crystal  space group  method  remark  magnetic moment per atom [μ_B/atom]
CdI2-type germanium(IV) sulfide  -  optB86b-vdW  -  0.00
CoNi6Cu  Fm-3m  r²SCAN  -  0.73
MgSi12C12  P3m1  HSE  -  0.00
RaPrCuS3  Pnma  r2SCAN+rVV10  4f moments left out  0.00